According to DFT-r2SCAN, triclinic RuP3 (space group No. 2) has a ΔE_f of -0.43 eV atom⁻¹. According to r2SCANh, hexagonal Al2SiCN2 (space group No. 186) has a calculated E_g^dir of 5.27 eV and a ρ of 3.27 g/cm3.